Simulation summary

- orthorhombic Dy3Ir3Ga8 (Immm): DFT (r2SCAN) partial DOS of Dy 5d states at EF per eV and Dy atom 0.54, partial DOS of Ir 5d states at EF per eV and Ir atom 0.50, partial DOS of Ga 4s states at EF per eV and Ga atom 0.029, partial DOS of Ga 4p states at EF per eV and Ga atom 0.29
- orthorhombic BaSrHgAs2 (Cmc21): r²SCAN+rVV10 electron effective mass along [001] 0.14 m_e, me*[010] 0.15 m_e, electron effective mass along a 0.17 m_e